Simulation summary

DFT-PBEsol run on Ga3 Ir3 Nb1 Ta2 (Amm2) finished: average DOS within approximately ±0.2 eV of the Fermi level = 0.373 states/eV per atom
rMS-RPBEl run on Al2 Co4 Cu1 Rh1 (Cmmm) finished: average DOS within approximately ±0.2 eV of the Fermi level = 0.560 states/eV per atom, spin polarisation near the Fermi level = -30.64 %, largest local spin magnetic moment μ_spin = 1.489 μ_B
PBEsol+SOC run on WMoPd4 (P4/mmm) finished: average DOS within approximately ±0.2 eV of the Fermi level = 0.761 states/eV per atom
DFT (r2SCAN) run on In1 Ru1 Sc1 Ta1 (P4mm) finished: average DOS within approximately ±0.2 eV of the Fermi level = 0.756 states/eV per atom, mean magnitude of the group velocity on the Fermi surface = 2.356 10⁵ m/s